First-principles data

With transition-state theory on r2SCAN+rVV10, we obtain for the reaction Mo(CO)6 → Mo(CO)5* + CO at a full inhibitor layer of butylphosphonic acid (bound by BuPO3H2 + OH* → PC4H10O3* + H2O; 3.4 per nm²) on amorphous SiO2 surface bearing 4.1 OH groups per nm² (A = 1.45 nm², P = 10 Pa) (remark: not checked against measurements; from a constrained structure, not a true saddle; one patch of a glass that a learned potential made; the slab has a lower form; with estimated vibrations) a log10 of the prefactor of the reaction from the adsorbed state in s⁻¹ (250 °C) of 12.1 and a log10 of the rate constant of the reaction from the adsorbed state in s⁻¹ (250 °C) of -10.6.

Calculations on the reaction [CHO2]* + HfCp(NMe2)3 → NMe2* + [CHO2]Hf(C5H5)(NMe2)2* (HfCp(NMe2)3 = (cyclopentadienyl)tris(dimethylamido)hafnium) at a full inhibitor layer of HCOOH (bound by HCOOH → CHO2* + ½ H2; 6.7 per nm²), less one molecule per cell, on bare (111) face of copper (A = 1.48 nm², P = 10 Pa) with transition-state theory on r2SCAN+rVV10 (remark: not checked against measurements; an unconfirmed saddle; with estimated vibrations) yield a log10 of the prefactor of the reaction from the adsorbed state in s⁻¹ (250 °C) of 13.1 and a log10 of the rate constant of the reaction from the adsorbed state in s⁻¹ (250 °C) of 8.6.